Calculated properties

ScMnSi [P4/nmm], (100) surface, 9.4 Å film | r2SCAN (remark: doubtful) | electron work function 3.79 eV
NiAuSnSb, (112̄0) thin film, ca. 10 Å thick, in the ordered crystal's own setting, outermost Sn sites occupied by Ge | HSE06 | electron work function 4.71 eV
CaMgPd [Pnma], (001) surface, 12.6 Å film | PBEsol | electron work function 2.89 eV
rhombohedral Co₃Ga₄ [R3̄m, rhombohedral], (0001) face, 19.2-Å-thick slab | r2SCAN+rVV10 | electron work function 4.88 eV
Nb2Rh [I4/mcm], (101) surface, 6.0 Å film | r2SCAN+SOC | electron work function 4.28 eV
Hf₂SnS₅Se, vanadium replacing hafnium (next to 6 S) in a sheet, substituted fraction x = 1/6 | PBEsol | electron work function 5.88 eV
CdSnSeTe [R3m], sheet, 4 layers | r2SCAN+D3(BJ) (remark: doubtful) | electron work function 4.46 eV
LaHfAu2Ga2 [P-6m2], (11-20) surface, 4.4 Å film | SG4 | electron work function 4.01 eV
Pd₃Te₂, (010) thin film, thickness ~11 Å, Se replacing the outermost Te atoms | HSE06 | electron work function 5.02 eV
HfMn4As2 [P42/mnm], (001) surface, 9.4 Å film | r2SCAN (remark: doubtful) | electron work function 4.25 eV
Ag7In6 [R-3m], (10-11) surface, 4.8 Å film | r2SCAN+D4 | electron work function 4.17 eV
hexagonal Pt₂Zn₄AlSi [P6̄m2, hexagonal], (112̄0) face, 6.3-Å-thick slab | r2SCAN | electron work function 4.77 eV